First-principles data

crystal; system; method; remark; result
SiO2(101) (α-cristobalite, 4.9 single silanols/nm²); reaction O-H* + SiH3Cl → O-SiH3* + HCl (first ligand exchange), 1.63 nm² cell; transition-state theory on HSE06-D3(BJ)//r²SCAN+rVV10 with a ωB97M-V cluster correction; r2SCAN+rVV10 missed its lab check on barriers; "base-10 logarithm of the forward reaction rate constant (s⁻¹) from the adsorbed complex at 300 °C 4.5; base-10 logarithm of the forward reaction rate constant (s⁻¹) from the adsorbed complex at 400 °C 5.6"
Br-terminated Ge(100)-(2×1), one Br per dimer atom; "etch step (*Ge)GeBr3 + F(g) → *Ge• + GeBr3F(g) (F• breaking the last Ge-Ge back bond; once the site has reacted with 2 Br2), 1.28 nm² cell"; transition-state theory on r²SCAN+rVV10; "this method missed its lab check on barriers; includes the strain of a crowded layer; semilocal DFT tends to lower or remove radicals' barriers"; "log10 of the surface reaction rate constant in s⁻¹ at 25 °C, from the adsorbed state 11.2; log10 of the surface reaction rate constant in s⁻¹ at 250 °C, from the adsorbed state 11.7; log10 of the surface reaction rate constant in s⁻¹ at 600 °C, from the adsorbed state 11.9"
β-Si3N4(0001) surface with 6.0 NH2/nm² and 6.0 NH/nm²; reaction N-H* + InCl3 → N-InCl2* + HCl (first ligand exchange), 1.50 nm² cell; transition-state theory on RPBE//r²SCAN+rVV10; "r2SCAN+rVV10 missed its lab check on barriers; the products lie above the transition state"; "base-10 logarithm of the forward reaction rate constant (s⁻¹) from the adsorbed complex at 100 °C -4.2; base-10 logarithm of the forward reaction rate constant (s⁻¹) from the adsorbed complex at 200 °C -0.8; base-10 logarithm of the forward reaction rate constant (s⁻¹) from the adsorbed complex at 300 °C 1.4; base-10 logarithm of the forward reaction rate constant (s⁻¹) from the adsorbed complex at 400 °C 3.0"
HfF4(100); ligand transfer F* + AlH(CH3)2 → H* + AlF(CH3)2, which hands H to a top Hf atom (originally bonded to 6 F), 1.52 nm² cell; transition-state theory on RPBE//r²SCAN+rVV10; "r2SCAN+rVV10 missed its lab check on barriers; a higher saddle may lie on the way; a lower path may exist; the products lie above the transition state"; "log10 of the surface reaction rate constant in s⁻¹ at 150 °C, from the adsorbed state 6.5; log10 of the surface reaction rate constant in s⁻¹ at 250 °C, from the adsorbed state 7.6; log10 of the surface reaction rate constant in s⁻¹ at 350 °C, from the adsorbed state 8.4"
clean Si(001)-2×1; reaction Bi (adatom) + Si (top layer) → Bi (top layer) + Si (adatom) (an adatom's exchange into the top layer), 2.36 nm² cell; transition-state theory on RPBE//r²SCAN+rVV10; not checked against measurements; "log₁₀ of the first-order rate constant for barrier crossing at 400 °C, in s⁻¹ 3.3; log₁₀ of the first-order rate constant for barrier crossing at 600 °C, in s⁻¹ 5.5; log₁₀ of the first-order rate constant for barrier crossing at 800 °C, in s⁻¹ 6.9; log₁₀ of the first-order rate constant for barrier crossing at 1000 °C, in s⁻¹ 7.9"
(001)-oriented silicon with a chemisorbed hydrogen adlayer (2×1 reconstruction); "reaction Ga(CH3)3(g) + H* → Ga(CH3)2* + CH4(g) (exchange with a surface group; the two bonds swap partners) at a surface Ge atom next to Si, 2.36 nm² cell"; transition-state theory on r²SCAN+rVV10; not checked against measurements; "base-10 logarithm of the forward reaction rate constant (s⁻¹) from the adsorbed complex at 800 °C 8.2; base-10 logarithm of the forward reaction rate constant (s⁻¹) from the adsorbed complex at 1000 °C 8.8"
NH2/OH/NH-terminated a-Si2N2O (1.7, 3.4 and 3.4 groups/nm², respectively); etch step (*NH)2(*O)SiF + HF(g) → (*NH)(*O)SiF2 + *NH2 (HF breaking the Si-N back bond), at the Si that starts bonded to F at 1.59, O at 1.64, N at 1.69 and N at 1.71 Å, whose 1.71 Å bond breaks, 1.18 nm² cell; transition-state theory on r²SCAN+rVV10; "this method missed its lab check on barriers; a higher saddle may lie on the way; its edge-sharing tetrahedra may be unusually reactive; one patch of a glass that a learned potential made; one site of one small amorphous model; the surface is metastable, as it has a lower form"; "log10 k (k in s⁻¹, reaction from the adsorbed state, 25 °C) -9.2; log10 k (k in s⁻¹, reaction from the adsorbed state, 250 °C) 0.2; log10 k (k in s⁻¹, reaction from the adsorbed state, 600 °C) 5.1"
Si(100)-(2×1), with one I on each dimer atom; etch step (*Si)2(*SiI)SiI → the surface without it + SiI2(g) (SiI2 leaving, with its neighbour's I), 1.18 nm² cell; transition-state theory on rev-vdW-DF2//r²SCAN+rVV10; "r2SCAN+rVV10 missed its lab check on barriers; for the first to leave a perfect terrace; includes the strain of a crowded layer; the products lie above the transition state; the saddle may be that of another motion"; "log10 of the barrier-crossing rate constant in s⁻¹ at 25 °C -46.4; log10 of the barrier-crossing rate constant in s⁻¹ at 250 °C -20.1; log10 of the barrier-crossing rate constant in s⁻¹ at 600 °C -6.1"
hydroxylated monoclinic-phase HfO2 (-111), OH site density 2.3 per nm² terminal plus 2.3 per nm² bridging; "reaction O-H* + Cu(hfac)(vtms) → O-Cu(vtms)* + Hhfac (first ligand exchange; vtms = vinyltrimethylsilane), 1.31 nm² cell"; transition-state theory on HSE06-D3(BJ)//r²SCAN+rVV10; "r2SCAN+rVV10 missed its lab check on barriers; a higher saddle may lie on the way; a lower path may exist; other bonds change too; the products lie above the transition state"; "log10 of the surface reaction rate constant in s⁻¹, starting from the adsorbed state, at 100 °C -13.1; log10 of the surface reaction rate constant in s⁻¹, starting from the adsorbed state, at 200 °C -7.5; log10 of the surface reaction rate constant in s⁻¹, starting from the adsorbed state, at 300 °C -3.8; log10 of the surface reaction rate constant in s⁻¹, starting from the adsorbed state, at 400 °C -1.2"
hydroxylated monoclinic ZrO2(001), with 7.5 bridging OH per nm²; "reaction O-TiCl3* + H2O → O-TiCl2(OH)* + HCl (co-reactant's ligand exchange; following O-H* + TiCl4 → O-TiCl3* + HCl; the grafted Ti is bonded to two O and one OH of the surface), 1.07 nm² cell"; transition-state theory on RPBE//r²SCAN+rVV10; "r2SCAN+rVV10 missed its lab check on barriers; a lower path may exist; the barrier may be largely the molecule's release from another site; this method's largest rise lies between other states"; base-10 logarithm of the forward reaction rate constant (s⁻¹) from the adsorbed complex at 400 °C 3.0
fluorinated In2O3(111) surface of the bixbyite phase at a F coverage of 3.4 nm⁻²; ligand transfer F* + SiHCl(CH3)2 → H* + SiFCl(CH3)2, which hands H to a top In atom (originally bonded to 3 O and 3 F), 1.78 nm² cell; transition-state theory on r²SCAN+rVV10; "this method missed its lab check on barriers; the reagent may bind far more strongly at the surface's O"; "log10 of the surface reaction rate constant in s⁻¹ at 150 °C, from the adsorbed state 1.6; log10 of the surface reaction rate constant in s⁻¹ at 250 °C, from the adsorbed state 3.7; log10 of the surface reaction rate constant in s⁻¹ at 350 °C, from the adsorbed state 5.1"
clean alpha-Al2O3 (1-102); "etch step *OH + *OH → *O + H2O(g) (H2O forming from OH and a neighbouring OH; once the site has reacted with 2 HF), 1.22 nm² cell"; transition-state theory on r²SCAN+rVV10; "not checked against measurements; the initial surface may have a lower form; the products lie above the transition state"; "base-10 logarithm of the rate constant k (s⁻¹) for crossing the activation barrier at 25 °C -13.0; base-10 logarithm of the rate constant k (s⁻¹) for crossing the activation barrier at 250 °C -1.6; base-10 logarithm of the rate constant k (s⁻¹) for crossing the activation barrier at 600 °C 4.6"
InAs(110) surface, no adsorbates or surface termination groups; reaction H2O → OH* + H* (dissociative adsorption), 1.57 nm² cell; transition-state theory on r²SCAN+rVV10; this method missed its lab check on barriers; log10 of the surface reaction rate constant in s⁻¹, starting from the adsorbed state, at 400 °C 2.3
bare (101) face of anatase-phase TiO2; reaction MoO2Cl2 → MoO2Cl* + Cl* (dissociative adsorption), 1.16 nm² cell; transition-state theory on HSE06-D3(BJ)//r²SCAN+rVV10; "r2SCAN+rVV10 missed its lab check on barriers; a lower path may exist"; "log10 of the surface reaction rate constant in s⁻¹, starting from the adsorbed state, at 100 °C 9.4; log10 of the surface reaction rate constant in s⁻¹, starting from the adsorbed state, at 200 °C 10.1; log10 of the surface reaction rate constant in s⁻¹, starting from the adsorbed state, at 300 °C 10.5; log10 of the surface reaction rate constant in s⁻¹, starting from the adsorbed state, at 400 °C 10.8"
Re(0001) + 8.6 F nm⁻² (terrace); etch step *ReF4 + *F → ReF5(g) (the Re is an adatom, and takes F from the terrace), 1.05 nm² cell; transition-state theory on r²SCAN+rVV10; "not checked against measurements; the products lie above the transition state; the reference surface relaxed to a lower form; the surface rearranged as it relaxed"; "log10 of the barrier-crossing rate constant in s⁻¹ at 25 °C 1.6; log10 of the barrier-crossing rate constant in s⁻¹ at 250 °C 6.1; log10 of the barrier-crossing rate constant in s⁻¹ at 600 °C 8.5"